Simulation summary

Formula & Symmetry & System & Theory & Remark & Result \\
\hline
ZrFeC2 & P4/nmm & - & DFT-r2SCAN & doubtful: a missing or small moment may come from starting with too little spin, or none & average DOS within approximately ±0.2 eV of the Fermi level 0.373 states/eV per atom \\
epsilon-molybdenum trioxide & - & uniaxially strained by -3% along [100] & rev-vdW-DF2 & - & strain-induced change in total energy 6.426 meV per atom; applied uniaxial stress (σ > 0 for tension) -5.454 GPa \\